Calculated properties

pristine α-Al₂O₃(0001), C atom (bonded to 2 H, C and Zn, and to Al of the surface; C-C 1.54 Å, C-Zn 2.18 Å, C-surface Al 2.13 Å) of intact adsorbed ZnEt2, surface coverage 0.73 nm⁻²; PBEsol ΔSCF on r²SCAN+rVV10 geometries (remark: not checked against measurements; at best metastable, as a reacted form is lower); core-level C 1s binding-energy shift (relative to C bonded to 2 H, C and Zn in gaseous ZnEt2) 0.19 eV
low-density non-crystalline InGaZnO₄ (mass density 5.24 g/cm³), In atom (with a share of the trapped electrons; neighbours O at 2.12, 2.15 and 2.23 Å; nearest metal Ga at 2.72 Å; 3.9 Å from the defect) at an O vacancy holding one H (charge -1; as H on metal; the missing O was bonded to 2 In and 1 Ga; nearest metals Ga at 1.8 Å, In at 2.2 Å, In at 2.5 Å, Ga at 3.2 Å and In at 3.5 Å); DFT-r2SCAN (remark: a learned potential made the glass; metals trap two of the electrons, and in HSE06 such forms are almost never as stable as charge +1; includes a lasting rearrangement of the glass); gain of s electrons in the atom's sphere (relative to the same atom without the defect) 0.14
Ga-Zn-O in the amorphous phase (Ga:Zn at. ratio 1:1), Zn atom (neighbours O at 1.98, 1.99, 2.02 and 2.09 Å; nearest metal Ga at 2.98 Å; 4.38 Å from the defect) at an O vacancy (charge +1; the missing O was bonded to 4 Zn; nearest metals Zn at 1.9 Å, Zn at 1.9 Å, Zn at 2.1 Å, Zn at 2.8 Å and Ga at 3.3 Å); LAK on r²SCAN geometries (remark: a learned potential made the glass; this form is never the stable one in HSE06); net s spin on the atom (in its PAW sphere) 0.003 electrons; net p spin on the atom (in its PAW sphere) 0.001 electrons; net d spin on the atom (in its PAW sphere) 0.002 electrons
subsurface interstitial O under the Al-terminated γ-TiAl(110) surface, indices of the four-atom cell, the most weakly bound atom of an adsorbed layer of 4.4 O atoms/nm² (3 per cell), with the others left on the surface, most stable site up to 2.15 Å deep; rev-vdW-DF2; height of O above the clean surface's top atoms -2.68 Å; distance from O to the nearest Al 1.83 Å; distance from O to the nearest Ti 2.03 Å; distance from O to the nearest other O of the layer 4.03 Å; Bader charge of O -1.57 e
gas-phase dissociative electron attachment e⁻ + ZnMe(SiCl3) → Zn(SiCl3) + CH3⁻; B2GP-PLYP-D3(BJ)//ωB97X-D3(BJ) (remark: not checked against measurements); thermochemical threshold energy at 0 K 3.01 eV
the gas-phase reaction BCl2(NHtBu) → BCl2 + NHtBu; PBE0-D3(BJ) (remark: not checked against measurements); bond dissociation enthalpy at 298 K 526.1 kJ/mol; reaction entropy at 298 K and 1 bar 198 J/(mol K)
surface reaction BH₃* + F* ⟶ BH₂* + HF* on the Mo(110) slab; harmonic transition-state theory on rev-vdW-DF2 (remark: this method missed its lab check on barriers); log10 of the forward rate constant in s⁻¹ (200 °C, per site at unit coverages) -3.2; log10 of the forward rate constant in s⁻¹ (300 °C, per site at unit coverages) -0.1; log10 of the forward rate constant in s⁻¹ (400 °C, per site at unit coverages) 2.1; log10 of the backward rate constant in s⁻¹ (300 °C, per site at unit coverages) 10.8
aqueous [Ba(HPO4)(H2O)8], capped square antiprismatic, singlet, ligand bound by 1 phosphoryl O, protonated at phosphoryl O; ligand, in any protonation state: phosphate; ωB97M-V/SMD//B3LYP-D4 with no outer waters; HOMO energy -9.526 eV; LUMO energy (may be a diffuse state) 0.312 eV; continuum solvation energy -378.3 kJ/mol; dipole moment 31.35 D
ZrO₂:Al (Pca2₁, Al on 6.25% of cation sites, 1.56% of O sites vacant for charge balance), dopants filling adjacent (010) cation planes in turn, fully relaxed (zero stress), Zr₃₀Al₂O₆₃ supercell, single ferroelectric domain, Voigt axes 1 ∥ long lattice vector and 3 ∥ P counted from fluorite; DFT (LDA) (remark: not checked against measurements); elastic constant C44 73 GPa; elastic constant C55 69 GPa; elastic constant C66 105 GPa
an isolated pair of neutral Be and Hg atoms, lowest electronic state found, relative to the separate atoms; scalar-relativistic LDA (remark: not checked against measurements); interaction energy (0.15 Å apart) 9237.7 eV; interaction energy (0.2 Å apart) 5120.3 eV; interaction energy (0.25 Å apart) 3158.7 eV; interaction energy (0.3 Å apart) 2084.6 eV; interaction energy (0.35 Å apart) 1425.1 eV; interaction energy (0.4 Å apart) 999.5 eV
the aqueous cleavage of the Si-C bond of SiF3-CH3 (a cluster model of a low-k organosilicate) by HF, 2 further explicit waters, etchant at 1 mol/L, associative path; LC-ωPBE-D3(BJ)/SMD//B3LYP-D4 (remark: this method missed its lab check; the change with temperature is unreliable); log10 of the Eyring rate per bond in s⁻¹ (80 °C, 1 mol/L of etchant) -10.0
OH-terminated amorphous HfO₂ (6.7 OH nm⁻²), reaction O-H* + AlMe2(OiPr) → O-AlMe2* + iPrOH (AlMe2(OiPr) = isopropoxodimethylaluminium), 1.19 nm² periodic slab, gas held at 10 Pa; transition-state theory on rev-vdW-DF2//r²SCAN+rVV10 (remark: this method missed its lab check on sticking probabilities; includes a rearrangement of the surface; one patch of a glass that a learned potential made); Arrhenius activation energy of the reaction from the adsorbed state (250 °C) 0.19 eV; log10 of the rate constant of the reaction from the adsorbed state in s⁻¹ (250 °C) 11.0
perovskite-type SrTiO₃ with 2 Y and 1 vacancy, both on the Sr sublattice, per 8 formula units, lowest arrangement found, stress-free, space group Pmm2, pseudocubic axes a ≤ b ≤ c; DFT (LDA) (remark: the same calculation in r2SCAN+rVV10 missed its lab check; the cell is polar, so this may be a frozen ferroelectric's response; omits the quantum motion that keeps real SrTiO3 non-polar); soft-mode frequency along a 94 cm-1; soft-mode frequency along b 96 cm-1; soft-mode frequency along c 173 cm-1; soft-mode share of the ionic permittivity along a 0.22; soft-mode share of the ionic permittivity along b 0.20; soft-mode share of the ionic permittivity along c 0.11
RhAl (Pm-3m), free-standing 0.63 nm thick (110) film, 3 atomic layers, 300 K, current along [001]; RPBE on rescaled r²SCAN geometries (remark: not checked against measurements); ballistic conductance per width 6.57 G₀/nm; ballistic conductance per cross-sectional area 0.795 ×10¹⁵ S/m²; ratio to the bulk's ballistic conductance per area 1.66; ratio to the bulk's conductivity (at the same constant relaxation time) 1.27
bare W(110), surface W atom (bonded to 10 W, and to F of the adsorbate; level with the adsorbate-free surface's top heavy atom) beside intact adsorbed hexafluoroacetylacetone (enol), coverage 0.88 per nm²; r²SCAN+rVV10; shortest bond length W-W 2.68 Å; longest bond length W-W 3.19 Å; bond length W-F (to the adsorbate) 2.52 Å
oxygen vacancy near the Si₄O₅N₂/Si(001) interface, 0.8 Å into the amorphous Si4O5N2 from interface 1, total charge +1, reaction: among the atoms of Si-H-Si, a step that breaks Si-H and forms N-H; HSE06 + transition-state theory with a kT/h prefactor (remark: one path at one site in one model; a more direct path may be much lower; not checked against measurements); log10 of the zero-point-corrected forward rate per second (at 125 °C) -25.5; log10 of the zero-point-corrected forward rate per second (at 400 °C) -9.6; log10 of the zero-point-corrected reverse rate per second (at 125 °C) -7.0; log10 of the zero-point-corrected reverse rate per second (at 400 °C) 1.4
H-transfer step from adsorbed CHOH to the Ni(111) surface, CHOH* → COH* + H*; harmonic transition-state theory on optB88-vdW//rev-vdW-DF2 (remark: the same calculation in rev-vdW-DF2 missed its lab check on barriers); log10 of the forward rate constant in s⁻¹ (200 °C) 12.4; log10 of the forward rate constant in s⁻¹ (300 °C) 12.5; log10 of the forward rate constant in s⁻¹ (400 °C) 12.6; log10 of the backward rate constant in s⁻¹ (300 °C, per site at unit coverages) 5.4
pristine cobalt (0001) substrate, surface Co atom (bonded to 9 Co, and to Cl of the adsorbate; 0.1 Å above the adsorbate-free surface's top heavy atom; one of 6 alike) beside reacted AlCl3 (split into AlCl (on Co) and 2 × Cl (on Co)), surface coverage 1.19 nm⁻²; RPBE ΔSCF on r²SCAN+rVV10 geometries (remark: its lab check passed, but had no case like this; its calibration, in a metal, may not carry over; other products may be lower; about the mean of a spin-split line); core-level Co 2p3/2 binding energy (from the Fermi level, calibrated to one measured line) 778.12 eV
unsupported 5-cation-layer (111) slab cleaved from ferroelectric o-ZrO₂ (Pca21), polarization along c, 1 F⁻ adsorbed on the positive surface and 1 H⁺ on the negative surface per 46 Å² cell; r²SCAN+rVV10 (remark: not checked against measurements); effective coordination number in cation layer 1 (counted from the polarization's positive face) 5.8; effective coordination number in cation layer 2 (counted from the polarization's positive face) 6.7; effective coordination number in cation layer 3 (counted from the polarization's positive face) 6.8; effective coordination number in cation layer 4 (counted from the polarization's positive face) 6.7; effective coordination number in cation layer 5 (counted from the polarization's positive face) 5.8
amorphous indium gallium zinc oxide with an atomic ratio of In:Ga:Zn = 10:1:1, O atom (bonded to 3 In and 1 Zn; 2.75 Å from the defect) at an O vacancy (charge +2; the missing O was bonded to 2 In and 1 Ga; nearest metals In at 2.0 Å, In at 2.2 Å, Ga at 2.3 Å, In at 3.6 Å and Zn at 3.8 Å); DFT-r2SCAN (remark: not checked against measurements; a learned potential made the glass; includes a lasting rearrangement of the glass; without the cell's charged background, about 0.2 eV higher per unit of positive charge; with the core hole its sign may differ); initial-state O 1s binding-energy shift (relative to its element's mean in the defect-free film) 0.35 eV; initial-state O 1s binding-energy shift (relative to the same atom without the defect) 0.12 eV
TiAlN2 (I41/amd), F trapped at a vacancy of N, F next to 3 Al and 3 Ti; DFT-r2SCAN; vibrational energy ħω of F in the fixed host (lowest of three modes) 29 meV; vibrational energy ħω of F in the fixed host (middle of three modes) 34 meV; vibrational energy ħω of F in the fixed host (highest of three modes) 46 meV
SiO₂/Si₃N₄ (model 2), Si atom (bonded to 4 N at 1.67 to 1.72 Å; 1.7 Å into the amorphous Si3N4 from the interface) in a stack; PBEsol ΔSCF on HSE06 geometries (remark: atoms' shifts narrowly missed their lab check; one small model of the interface; the frozen core made Si's shifts 12% too large in test molecules); core-level Si 2p binding-energy shift (relative to the mean line inside the amorphous Si3N4) -0.11 eV; initial-state part of the Si 2p shift (relative to the mean line inside the amorphous Si3N4) -0.24 eV; final-state (screening) part of the Si 2p shift (relative to the mean line inside the amorphous Si3N4) 0.13 eV
ditantalum silicide (#140); rev-vdW-DF2 (remark: not checked against measurements); harmonic free energy of formation at 200 °C -0.498 eV/atom; harmonic free energy of formation at 300 °C -0.494 eV/atom; harmonic free energy of formation at 400 °C -0.489 eV/atom
B + Cd system (two neutral atoms in free space), lowest electronic state found, head-on collision, vs. center-of-mass energy; scalar-relativistic r²SCAN (remark: not checked against measurements); distance of closest approach (at 1 eV) 1.772 Å; distance of closest approach (at 3 eV) 1.596 Å; distance of closest approach (at 10 eV) 1.334 Å; distance of closest approach (at 30 eV) 1.074 Å; distance of closest approach (at 100 eV) 0.812 Å; distance of closest approach (at 300 eV) 0.605 Å